formula  symmetry  theory  theoretical energy gap [eV]
TiVP  Pnma  DFT-r2SCAN  0.00
Sb$_{2}$TeSe$_{2}$  #166  DFT-HSE06  0.73
CaSiP$_{2}$  #122  DFT-HSE06  2.05
SrMg$_{2}$(PO$_{4}$)$_{2}$  #147  DFT-HSE06  6.69